Calculated properties

PBEsol gives Al5Mn2Mo in #139 (-4.5% strain along [100], no Poisson relaxation) a density of states within about 0.2 eV of the Fermi level of 0.544 states/eV per atom, a spin polarisation near the Fermi level of -5.28 %, a largest spin moment on one atom of 1.996 μB, an energy relative to the unstrained cell of 19.57 meV/atom and a uniaxial stress, positive in tension of -10.64 GPa.